CaScAs (P4/nmm, #129) by hybrid DFT (HSE06) → calculated band gap 0.00 eV
BeMg₃Te₂S₂ (Cm, #8) by DFT (r2SCAN) → mean atomic volume 25.2 A^3/atom
Zr₃Mg₂ (R3̄m, #166) by DFT-LDA → DOS near E_F (about ±0.2 eV) 1.387 states/eV per atom
AgMnInS3 (P1) by DFT (r2SCAN) → maximum local spin moment 4.287 μB
BeZn3S2TeSe (Amm2) by DFT (PBEsol) → isotropic aggregate V_P 4.891 km/s, speed of sound (shear waves, polycrystal) 2.665 km/s, θ_D from elastic constants 322.8 K
awaruite (Ni₃Fe) by SevenNet-0 (machine-learned potential) → lowest ω_opt(Γ) (< 0 if imaginary) 193.1 cm⁻¹
KLaSe2 (R-3m), on the lattice of KSmSe2 by HISS → calculated band gap 3.15 eV
Cu2MoBr6 (R-3), +2.4% biaxial strain in the (0001) plane by PBEsol+SOC → DOS near E_F (about ±0.2 eV) 0.521 states/eV per atom, maximum local spin moment 1.801 μB, largest orbital moment magnitude on any atom 0.063 μB
Lu₂AlInO₆ (P2₁/c, #14) by DFT (PBEsol) → lowest ω_opt(Γ) (< 0 if imaginary) 68.36 cm⁻¹, average high-frequency dielectric constant 4.416, zero-frequency electronic refractive index (directional average) 2.102
LaPd₃Au₂ (P6/mmm, #191) by MACE-MPA-0 (machine-learned potential) → mean atomic volume 20.0 A^3/atom
columbium (Fddd, #70) by DFT (PBEsol) → lowest ω_opt(Γ) (< 0 if imaginary) 19.67 cm⁻¹
Ti2Zr4B3C (C2) by TM → E_f -0.48 eV atom⁻¹
TaNbAsP (Imm2, #44) by DFT (PBEsol) → DOS near E_F (about ±0.4 eV) 0.212 states/eV per atom
MnCoGa (I4mm, #107) by PET-OMat-S (machine-learned potential) → lowest ω_opt(Γ) (< 0 if imaginary) 193.6 cm⁻¹
In₃AlAs₃Sb (Pm, #6) by SOGGA → polycrystalline shear modulus in the Voigt-Reuss-Hill approximation 25.85 GPa, Young's modulus (Voigt–Reuss–Hill average) 67.26 GPa, isotropic Poisson ratio (VRH) 0.301, estimated Vickers hardness (empirical correlation) 3.903 GPa, isotropic aggregate V_P 4.135 km/s, speed of sound (shear waves, polycrystal) 2.206 km/s
NbSnSeTe3 (P3m1) by optB88-vdW → DOS near E_F (about ±0.2 eV) 0.840 states/eV per atom